DFT results

Task: estimate the r2SCAN result for a Zn atom (bonded to 4 O; 3.41 Å from the defect) at interstitial H (charge -1; as a hydroxyl; nearest metals Ga at 2.6 Å, Ga at 2.7 Å, In at 2.7 Å, In at 2.8 Å and In at 3.2 Å) in a-In–Ga–Zn–O with cation ratio In:Ga:Zn = 3:1:1 (remark: such values missed their lab check; a learned potential made the glass; metals trap two of the electrons, and in HSE06 such forms are almost never as stable as charge +1).
Answer: ⁶⁷Zn C_Q 38.9 MHz and EFG tensor asymmetry 0.28